According to a collision-limit estimate on PBE0-D3(BJ), the gas-phase reaction ZnCl2(C2H4) → ZnCl2 + C2H4 (remark: not checked against measurements; a ligand is only loosely held) has a log10 of the upper limit to the high-pressure-limit rate constant (s⁻¹) at 200 °C of 12.3 and a log10 of the upper limit to the high-pressure-limit rate constant (s⁻¹) at 300 °C of 13.0.
According to HISS + transition-state theory with a kT/h prefactor, the As_2O≡Ga• defect near the interface of Al2O3 on cation-ended In0.5Ga0.5As(001) (0.5 Å into the In0.5Ga0.5As from interface 1, the upper cation-terminated (001) face of In0.5Ga0.5As against Al2O3, total charge +1, reaction: Ga-H + H in a bond of the channel → bare Ga + H2) (remark: one path at one site in one model; the bonds that change differ from those named; the reactants have a lower arrangement; not checked against measurements) has a base-10 logarithm of the zero-point-corrected forward rate in s⁻¹ at 125 °C of 1.1 and a base-10 logarithm of the zero-point-corrected forward rate in s⁻¹ at 400 °C of 6.2.
At the r2SCAN + SOC level, jacutingaite (Pt2HgSe3) (r²SCAN geometry) shows an average Fermi velocity of 4.91 ×10⁵ m/s.
At the PBE0-D3(BJ)//ωB97X-D3(BJ) level, the gas-phase dissociative electron attachment e⁻ + CoCp(OH2) → CoCp⁻ + H2O (remark: not checked against measurements; a structure keeps a stray imaginary mode) shows a thermochemical threshold E_th(0 K) of 0.01 eV.
According to optB88-vdW//r2SCAN+rVV10, the reaction O-H* + HfCl4 → O-HfCl3* + HCl at a full inhibitor layer of bis(dimethylamino)dimethylsilane (bound by SiMe2(NMe2)2 + H* → SiC4H12N* + C2H7N; 2.3 per nm²) on hydroxylated m-ZrO2(-111) with 4.5 × 10¹⁴ bridging OH/cm² (slab cell with a surface area of 1.33 nm²) (remark: not checked against measurements; a higher saddle may lie on the way; from a constrained structure, not a true saddle; the reference layer relaxed to a lower form; the true top may be higher) has a transition-state energy relative to the separated reactants of 2.33 eV, a ΔE‡ (from the adsorbed state) of 2.79 eV and a change in transition-state energy due to the inhibitor (inhibited − uninhibited, most favorable site on each) of 4.43 eV.
At the r2SCAN on HSE06 geometries level, Mg replacing Si (MgSi) in 4H-silicon carbide (#186) (4H polytype, charge 0, spin 1, on the quasi-cubic site of Si, about Cs symmetry, nucleus: C with 4 Si at 1.88 to 1.90 Å, 2.89 Å from the atom with the most spin, mean of 2 alike) shows a net spin within the atom's Voronoi cell of 0.060 electrons.
At the r2SCAN+rVV10 level, a freestanding (0001)-oriented film of wurtzite GaN (P63mc, 4 cation layers thick) (2×2 cell, adsorbates: OH⁻ (positive face) and H⁺ (negative face), coverage 3 per 35 Å² on each face) (remark: not checked against measurements) shows an effective coordination number (ECoN) of cation layer 1 from the positive polar face of 4.5, an effective coordination number (ECoN) of cation layer 2 from the positive polar face of 4.0, an effective coordination number (ECoN) of cation layer 3 from the positive polar face of 4.0 and an effective coordination number (ECoN) of cation layer 4 from the positive polar face of 4.0.
According to r2SCAN+rVV10//rev-vdW-DF2, the H-elimination step SiH2OCH(CH2N(CH3)2)(CH3)(ad) → SiHOCH(CH2N(CH3)2)(CH3)(ad) + H(ad) on Cu(111) (remark: not checked against measurements) has a Δ_rE for separately adsorbed species of -0.10 eV.
According to PBEsol + Landauer transport, the bcc Mo Σ9 (221)[1-10] symmetrical tilt grain boundary containing Cl (sitting substitutionally on Mo positions, solute excess counted as 3.36 solute atoms per nm²) (remark: the same calculation in r2SCAN missed its lab check on pure metals' clean boundaries; may not be converged) has an additional specific resistance due to the solute of 0.429 fΩ m², an AR of 1.28 fΩ m², a mean electron reflectance of 61.2 % and a Landauer–Büttiker conductance per unit area of 0.4800 ×10¹⁵ S/m².
At the ωB97M-V//ωB97X-D3(BJ) level, the gas-phase ion-pair formation e⁻ + InMe2(OCH2CF3) → InMe2⁺ + OCH2CF3⁻ + e⁻ (remark: not checked against measurements) shows a thermochemical threshold E_th(0 K) of 7.08 eV.
According to transition-state theory on r2SCAN+rVV10, the reaction C6H18NSi2* + H2O → SiMe3(NHSiMe3) + OH* at a full inhibitor layer of hexamethyldisilazane (bound by SiMe3(NHSiMe3) → Si2C6H18N* + ½ H2; 1.9 per nm²) on bare Ru(0001) surface (cell footprint 1.57 nm², gas pressure set to 10 Pa) (remark: this method missed its lab check on layers' densities and losses) has an Arrhenius activation energy referenced to the adsorbed state at 250 °C of 0.66 eV, a log10 of the frequency factor for reaction of the adsorbed molecule in s⁻¹ at 250 °C of 13.4, a common logarithm of the forward reaction rate coefficient (per second, from the adsorbed state) at 250 °C of 7.1, a base-10 logarithm of the reverse rate coefficient in s⁻¹ at 250 °C of 7.2, an E_a,des of the gaseous product at 250 °C (Arrhenius) of 0.94 eV and a log10(ν_des / s⁻¹) of the gaseous product at 250 °C of 17.5.
According to PBEsol ΔSCF on HSE06 geometries, an O atom (bonded to 1 Al at 1.88 Å, 1 Ga at 1.90 Å and 2 Zn at 2.01 to 2.06 Å; 0.2 Å into the amorphous Al2O3 from the interface) in a stack of all-amorphous Al2O3-on-InGaZn4O7 stack (remark: atoms' shifts narrowly missed their lab check; one small model of the interface; includes this model's interface dipole) has a ΔBE(O 1s) vs. the amorphous InGaZn4O7 interior mean of 0.89 eV, an O 1s XPS shift (initial-state part, referenced to the average peak position inside the amorphous InGaZn4O7 film) of 0.30 eV and an O 1s final-state shift vs. the mean BE inside the a-InGaZn4O7 layer of 0.59 eV.
According to one-shot HSE06 on r2SCAN+rVV10 orbitals and geometries, a freestanding (11-20)-oriented film of wurtzite AlN (P63mc, 12 cation layers thick) (unpassivated) (remark: not checked against measurements; the k-mesh can miss a band edge) has an ionization energy averaged over both surfaces of 6.70 eV, an average electron affinity (EA) of the top and bottom surfaces of 2.22 eV and a calculated energy gap (counting any surface states) of 4.48 eV.
At the ωB97X-D3(BJ) level, the gas-phase reaction HfCp2Cl2 + SiH3OSiOSiH3 → Hf(SiCl(OSiH3)2)Cp2Cl (second reactant: a molecular model of a twofold Si, which is a silylene; surface modeled: silica) shows a partial charge on the product's hafnium atom (Hirshfeld scheme) of 0.42 e and a partial charge on the reaction-site silicon of the product (Hirshfeld) of 0.29 e.
According to RPBE//r2SCAN+rVV10, the removal of one surface atom as ZnCl2(g) on otherwise bare amorphous InGaZnO4 slab carrying 6.0 adsorbed HCl per nm² (A = 1.16 nm² per surface cell) (remark: not checked against measurements; a rebuilt layer, which a real surface needn't reach; an upper bound; one patch of a glass that a learned potential made) has a ΔE_rem (minimum over sites found, any ligands supplied by the surface) of 0.29 eV.
At the HSE06 level, ReAl6 (#63) (r²SCAN geometry, b < a < c setting) shows a ρλ along the a axis at constant λ of 56.2 ×10⁻¹⁶ Ω m², a ρλ along the b axis at constant λ of 27.6 ×10⁻¹⁶ Ω m², a product of bulk resistivity and electron mean free path for current along c, with constant mean free path of 21.6 ×10⁻¹⁶ Ω m² and a resistivity-mean free path product ρλ in the constant-λ approximation (from the orientationally averaged conductivity) of 29.9 ×10⁻¹⁶ Ω m².
At the r2SCAN+rVV10//rev-vdW-DF2 level, the elementary step SiCl2OCH(CH3)2* + * → CH3CH(CH3)O* + SiCl2* on Si-terminated TiSi2(111) in the C54 phase (remark: not checked against measurements) shows a Δ_rE for separately adsorbed species of 0.45 eV.
According to B3LYP-D4/C-PCM, the second transition state in the aqueous cleavage of the B-N bond of B(OH)2-NHBH2 (a cluster model of boron nitride) by F⁻ (3 further explicit waters, etchant at 1 mol/L, associative path; at this point: B-N breaks and H transfer) has a B–N(leaving group) distance of 1.892 Å and an imaginary frequency magnitude of 223 cm⁻¹.
According to B2GP-PLYP-D3(BJ)//ωB97X-D3(BJ), the gas-phase dissociative ionization e⁻ + Mo(OMe) → Mo⁺ + OCH3 + 2 e⁻ (remark: not checked against measurements) has a thermochemical threshold E_th(0 K) of 10.11 eV.
According to ωB97X-D3(BJ), gaseous CHF2CF2CH2F⁻ (doublet, in loosely held pieces, anion of: 1,1,2,2,3-pentafluoropropane) (remark: the ion is at best metastable) has a zero-point vibrational energy (ZPVE) of 1.608 eV.
According to PBE0-D3(BJ)/SMD//B3LYP-D4, the aqueous oxidation of the Si-H bond of Si-H on the dimer of a nine-atom cage cut from Si(100) and capped with H (a cluster model of silicon) by H2O2 (3 further explicit waters, etchant at 1 mol/L, multistep oxidation) (remark: this method missed its lab check; the change with temperature is unreliable) has a lg(k/s⁻¹) per bond from Eyring theory at 80 °C and c(etchant) = 1 mol/L of -7.2.
At the LDA level, layer-doped t-ZrO2 (P42/nmc, Al cation fraction 12.5%, adjacent cation planes parallel to the polar phase's ac plane filled in succession, charge compensated by vacancies on 3.12% of the O sublattice) (fully relaxed Zr28Al4O62 supercell) (remark: the same calculation in r2SCAN+rVV10 missed its lab check) shows an ε_r^S (static, mean) of 31.4, a smallest principal static relative permittivity, strain-clamped of 23.5, an intermediate principal static dielectric constant (strain-clamped) of 35.1 and a largest principal static ε_r at constant strain of 35.7.
According to RPBE//r2SCAN+rVV10, the reaction SiH2Cl* → SiH2* + Cl* (decomposition of an adsorbed fragment; the group's Cl moves to a surface Si atom that is two bonds from its site, and its Si atom bonds to a surface Si atom that is bonded to its site) at neighbouring atoms of two dimers in one row (Si-SiH2Cl and Si-Cl) on otherwise clean Si(001)-2×1 (2.36 nm² cell) (remark: not checked against measurements; its electronic state is in doubt) has a reaction energy ΔE of -0.56 eV.
At the r2SCAN + Boltzmann transport with a constant mean free path level, In4Sr (#139) (r²SCAN geometry) (remark: this method missed its lab check; the bands' parts of the mean Hall coefficient nearly cancel, so unequal scattering could change even its sign; so anisotropic that a polycrystal's value can lie far from the mean) shows a 295 K ordinary Hall coeff. (low field, B along a, − for electrons, + for holes) of 6.20 ×10⁻¹⁰ m³/C, an ordinary Hall coefficient R_0 in the low-field limit (T = 295 K, H ∥ c, negative for electrons) of 14.0 ×10⁻¹⁰ m³/C and a direction-averaged ordinary low-field Hall coefficient R_H at 295 K (negative for electrons) of 8.79 ×10⁻¹⁰ m³/C.